First-principles data

1. the gas-phase ion-pair formation e⁻ + CrS3 → CrS2⁺ (rearranged) + S⁻ + e⁻: ωB97M-V//ωB97X-D3(BJ) (remark: not checked against measurements; unsure, as CCSD(T) disagrees; spin-contaminated) thermochemical threshold at 0 K 7.08 eV
2. amorphous Ta2O5 between TiN(001) electrodes with 5.2 more O per nm², Ta atom (bonded to 6 O at 1.90 to 2.15 Å and 1 N at 2.81 Å; 2.7 Å into the amorphous Ta2O5 from the electrode's outer plane) in a stack: LAK ΔSCF on r²SCAN geometries (remark: atoms' shifts narrowly missed their lab check; one small model of the interface; the oxide's binding energies are probably too high) Fermi-referenced Ta 4f binding energy of the solid minus the vacuum-referenced value for TaF5 gas -10.00 eV